First-principles data

Q: What does GFN1-xTB (tight binding) give for W2SSe3 (C2/m) (+4.5% shear strain between [010] and [100])?
A: The mh* (harmonic average over directions) is 0.769 m_e, the elastic strain energy is 1.927 meV atom⁻¹ and the τ_shear is 0.695 GPa.

Task: estimate the PBEsol+D3(BJ) result for alpha-AlLiO2 (R-3m) (biaxially strained by +1.5% in the (0001) plane).
Answer: mh* (harmonic average over directions) 1.706 m_e, elastic strain energy 5.279 meV atom⁻¹ and half-trace of the in-plane stress tensor (compression negative) 7.176 GPa

Task: estimate the DFT-PBE result for MnZnF4 (manganese zinc fluoride) (I41/a) (remark: not the ground state; doubtful).
Answer: mh* (harmonic average over directions) 5.359 m_e

Q: What does DFT-PBEsol give for Li2NbVO6 (R3)?
A: The mh* (harmonic average over directions) is 1.882 m_e.

Task: estimate the DFT-PBE result for SnHfS3Se (P3m1) (ε_[1-100] = +1.2%, uniaxial).
Answer: mh* (harmonic average over directions) 0.331 m_e

Q: What does DFT-PBE give for Na2CuF4 (P21/c) (+2% uniaxial strain along [010]) (remark: doubtful)?
A: The mh* (harmonic average over directions) is 8.420 m_e.

Task: estimate the DFT-PBE result for MgMnSe2 (I41/amd) (remark: doubtful).
Answer: mh* (harmonic average over directions) 0.559 m_e

Q: What does DFT (LDA) give for Ge2Bi2S2Te3 (Cm)?
A: The mh* (harmonic average over directions) is 0.528 m_e.